{"compound": "SrSi(PO4)2", "space_group": "C2/m, #12", "method": "r2SCAN meta-GGA", "ΔHf [eV per atom]": -2.82}
{"compound": "KCuHfS3", "space_group": "Cmcm", "system": "gap: HSE06, wavelength: 589, thickness: 500", "method": "an independent-particle absorption spectrum (r²SCAN, shifted to HSE06's gap)", "calculated blueshift of the optical absorption onset from the electronic band gap [eV]": 0.07, "real part of the complex refractive index at 589 nm": 2.77, "birefringence value (Δn) at λ = 589 nm": 0.507}
{"compound": "LaTeBr", "space_group": "Pnma, #62", "method": "HSE06 hybrid DFT", "calculated minimum direct band gap [eV]": 1.35}
{"compound": "InO(OH)", "space_group": "P213", "method": "r2SCAN meta-GGA", "magnetic moment [Bohr magnetons per atom]": 0.00}
{"compound": "CsCu2F7", "space_group": "P4/mmm, #123", "method": "r2SCAN meta-GGA", "average volume per atom [Å3/atom]": 14.6}
{"compound": "FeMoO4Cl", "space_group": "P4/nmm, #129", "method": "r²SCAN+rVV10", "calculated density [g cm⁻³]": 3.69, "ΔE vs. competing phases [meV atom⁻¹]": 9, "atomization energy per atom [eV per atom]": 5.20}
{"compound": "KAs", "space_group": "P2_12_12_1, #19", "method": "DFT (PBE)", "magnetic moment [Bohr magnetons per atom]": 0.00}
{"compound": "Pb2TiVO6", "space_group": "I4mm", "method": "r²SCAN+U", "calculated density [g cm⁻³]": 7.50, "ΔE vs. competing phases [meV atom⁻¹]": 2}
{"compound": "Ca2MnCoSi2", "space_group": "P4/nmm", "method": "r2SCAN meta-GGA", "average volume per atom [Å3/atom]": 19.5}
{"compound": "Cs3Ag3Bi2", "space_group": "R-3m, #166", "method": "TASK", "calculated energy band gap [eV]": 2.00}
{"compound": "CsNa2AuS2", "space_group": "I4mm", "method": "HSE06 hybrid DFT", "calculated minimum direct band gap [eV]": 3.81, "calculated density [g cm⁻³]": 4.03, "ΔE vs. competing phases [meV atom⁻¹]": 1}
{"compound": "Cs4CaCdSe4", "space_group": "I-4, #82", "method": "r²SCAN+rVV10", "calculated density [g cm⁻³]": 4.42, "ΔE vs. competing phases [meV atom⁻¹]": 106, "atomization energy per atom [eV per atom]": 3.13}
{"compound": "La9Mg5Al2", "space_group": "P4/mmm, #123", "method": "r2SCAN meta-GGA", "ΔHf [eV per atom]": -0.15}
{"compound": "YCo4Ga", "space_group": "Cmmm, #65", "method": "r2SCAN meta-GGA", "ΔHf [eV per atom]": -0.24}
{"compound": "Li2PdTe", "space_group": "P6_3/mmc, #194", "method": "DFT (PBE)", "ΔHf [eV per atom]": -0.69}
{"compound": "Rb2Tl8S5", "space_group": "C2/m, #12", "method": "r²SCAN+rVV10", "average volume per atom [Å3/atom]": 31.6}
{"compound": "GaSeBr", "space_group": "Pnnm, #58", "method": "r²SCAN+rVV10", "calculated energy band gap [eV]": 2.51}
{"compound": "Rh2CrSn", "space_group": "Fm-3m", "method": "r2SCAN meta-GGA", "maximum local moment m_max [μB]": 3.25, "magnetisation μ0M [T]": 0.78, "abs((N_↑ − N_↓)/(N_↑ + N_↓)) at EF [%]": 84, "energy of the lowest non-ferromagnetic order relative to the ferromagnetic state [meV per magnetic atom]": 39}
{"compound": "Ba3FeO5", "space_group": "I422, #97", "method": "r2SCAN meta-GGA", "maximum local moment m_max [μB]": 2.81, "magnetisation μ0M [T]": 0.00, "energy of the lowest non-ferromagnetic order relative to the ferromagnetic state [meV per magnetic atom]": -3}
{"compound": "CuCd2O2Cl2", "space_group": "I4/mmm", "method": "r²SCAN+rVV10", "calculated minimum direct band gap [eV]": 1.02}
{"compound": "TlTaO3", "space_group": "Fd-3m, #227", "method": "r2SCAN meta-GGA", "shear modulus [GPa]": 88, "elastic modulus [GPa]": 221}
{"compound": "LiAgCuF4", "space_group": "I-4, #82", "method": "r2SCAN meta-GGA", "ΔHf [eV per atom]": -1.94}
{"compound": "Rb2CoI4", "space_group": "I-42m, #121", "method": "r²SCAN+U+rVV10", "calculated density [g cm⁻³]": 4.22, "ΔE vs. competing phases [meV atom⁻¹]": 34, "experiment": "Rb2CoI4 (Sr2GeS4 type, P21/m): density = 4.02 g/cm³ (single crystal, measured density)"}
{"compound": "PaNiGa", "space_group": "F-43m, #216", "method": "r2SCAN meta-GGA", "average volume per atom [Å3/atom]": 19.6}